When SnInCu [I4mm] is calculated with DFT (PBE), the volume is 21.7 Å³/atom. We ran PBE+D3(BJ) on MgSr2BaGe2O8 [P-3m1] (-1.5% biaxial strain in the (0001) plane) (remark: doubtful) and found that its hole mass (harmonic mean over directions) is 1.597 m_e. We ran PET-MAD-S 1.6 (machine-learned potential) on CuAu-I ordered In0.5Ga0.5As [P-4m2] (at 6 GPa) (remark: without LO-TO splitting) and found that its highest zone-center phonon frequency is 267 cm-1. We ran DFT (PBEsol) on Cu2Au2NaP4 [P-3m1] and found that its volume is 18.8 Å³/atom.